First-principles data

[r2SCAN+rVV10 with HSE06 band edges] R-3m NaYS2(10-14) on Fm-3m PbF2(110): hole barrier from NaYS2 into PbF2 = 2.29 eV
[r2SCAN+rVV10] P6_3mc MoN(10-10) grown on Fd-3m Si(110): smallest cross-interface atomic separation = 1.78 Å, potential step due to the interface dipole = 0.12 eV
[r2SCAN+rVV10] P6_3/mmc Os(10-10) grown on Pm-3m MgPd(100): work of separation per unit area = 3.87 J m⁻², smallest cross-interface atomic separation = 2.41 Å, Φ(Os) − Φ(MgPd) = 0.60 eV
[r²SCAN] Nb3Ir deposited on O-terminated diamond(100): interface energy = -3.60 J m⁻²
[HSE06 + spin-orbit coupling] Al0.9375Ga0.0625As0.6875P0.3125/AlP interface grown on GaAs0.4375P0.5625(001): electron barrier from Al0.9375Ga0.0625As0.6875P0.3125 into AlP = -0.224 eV, hole barrier from Al0.9375Ga0.0625As0.6875P0.3125 into AlP = 0.454 eV, calculated band gap Eg of Al0.9375Ga0.0625As0.6875P0.3125 = 1.892 eV, calculated band gap Eg of AlP = 2.122 eV
[r2SCAN+rVV10 with HSE06 band edges] P4/mmm Sr2Nb5O9(001) deposited on P-3m1 Pr2O2S(0001) (remark: this method failed a lab check: a barrier's change between two metals on one substrate; 4f levels left out): n-type Schottky barrier = 0.96 eV, p-type Schottky barrier = 2.91 eV
[r2SCAN+rVV10] Pm-3m LuMg(100) grown on I4_1/amd In2S3(001): smallest cross-interface atomic separation = 2.48 Å, potential step due to the interface dipole = -2.01 eV
[HSE06 + spin-orbit coupling] AlSb/In0.8125Ga0.1875As on GaSb(001): electron barrier from AlSb into In0.8125Ga0.1875As = -1.361 eV, hole barrier from AlSb into In0.8125Ga0.1875As = 0.126 eV, calculated band gap Eg of AlSb = 1.456 eV, calculated band gap Eg of In0.8125Ga0.1875As = 0.221 eV